Within GGA-PBEsol, the (100) surface of Hf4RuRh3 in I4/mmm (11.3 Å film) is found to have a work function Φ of 4.2 eV. Within DFT-LDA, a (100) slab of Mo2 Ni1 Rh1 in I4/mmm (7.5 Å slab) is found to have a work function Φ of 4.7 eV. Within optB88-vdW, a (110) slab of Ag1 Cu1 Hf1 In1 in F-43m (6.9 Å slab) is found to have a work function Φ of 4.7 eV. Within HSE, the (110) surface of CaLaAuZn in F-43m (7.7 Å film) is found to have a work function Φ of 2.9 eV. Within mBEEF, a (010) slab of Cr1 O4 Ru1 in Cmmm (9.6 Å slab) (remark: doubtful) is found to have a work function Φ of 6.3 eV. A (10-10) slab of As1 Hf6 Sb2 in P-62m (6.5 Å slab) was studied in GGA-PBEsol, where its work function Φ equals 3.9 eV. A (11-20) slab of C3 Nb2 V1 W1 in R3m (4.6 Å slab) was studied in GGA-PBEsol, where its work function Φ equals 4.0 eV. Within HSE, a (010) slab of Ag1 Pd5 in Cmmm (5.9 Å slab) is found to have a work function Φ of 5.2 eV. Within DFT-LDA, a (001) slab of In5 Ni1 Pd6 in Immm (12.9 Å slab) is found to have a work function Φ of 4.5 eV. Within GGA-PBEsol, a (010) slab of Ag1 Se4 Te1 in P2/c (7.9 Å slab) is found to have a work function Φ of 5.6 eV. Within r²SCAN, a (11-20) slab of Al2 C2 Ta1 Ti3 in P3m1 (7.6 Å slab) is found to have a work function Φ of 3.3 eV. Within GGA-PBEsol, a (100) slab of Ga2 Y1 Zn2 in I4/mmm (10.1 Å slab) is found to have a work function Φ of 4.2 eV. Within HSE, the (110) surface of CoNi2Ga3 in P4/mmm (8.0 Å film) is found to have a work function Φ of 4.7 eV. Neutral Al on the Mg site (Al_Mg) in a sheet of Al2 Mg2 S2 Se3 (36 atoms/cell) was studied in GGA-PBEsol, where its work function Φ equals 3.2 eV. Within HSE, a (10-10) slab of Ni7 Ti5 in P-3m1 (4.1 Å slab) is found to have a work function Φ of 4.1 eV. The (11-20) surface of Zr2NiAsP in P63/mmc (7.6 Å film) was studied in BEEF-vdW, where its work function Φ equals 4.2 eV. Within r²SCAN, the (110) surface of CoNiSi in Pnma (7.3 Å film) is found to have a work function Φ of 4.7 eV. Within r²SCAN, a (110) slab of Pt5 Ti3 in P4/mmm (11.7 Å slab) is found to have a work function Φ of 4.6 eV. A (110) slab of Bi1 Ca1 Cu1 in F-43m (11.6 Å slab) was studied in optB88-vdW (remark: doubtful), where its work function Φ equals 3.5 eV. The (100) surface of Rh3In in Pmmn (4.5 Å film) was studied in GGA-PBEsol, where its work function Φ equals 4.8 eV. Within r²SCAN, a (11-20) slab of Ag2 La1 Sn1 in P63/mmc (11.9 Å slab) is found to have a work function Φ of 3.7 eV. Within r²SCAN, a (11-20) slab of O2 Pu2 S1 in P-3m1 (7.6 Å slab) (remark: doubtful: the cell isn't fully relaxed) is found to have a work function Φ of 2.6 eV. Within r²SCAN, a (111) slab of Ho1 Tl3 in Pm-3m (5.4 Å slab) is found to have a work function Φ of 3.5 eV. The (110) surface of TaNi2Al in Fm-3m (12.6 Å film) was studied in HSE, where its work function Φ equals 4.5 eV.